| Compound | System | Functional | Mean distance from titanium to its oxo oxygen atoms [angstrom] | Mean Ti–O(water) bond distance [angstrom] | Average number of hydrogen bonds donated to outer-sphere water molecules | Average number of HBs accepted from the outer solvating waters |
|---|---|---|---|---|---|---|
| TiO(H2O)5²⁺ (aq) | singlet octahedral complex | B3LYP-D4/C-PCM with 12 explicit outer waters | 1.627 | 2.148 | 9.5 | 2 |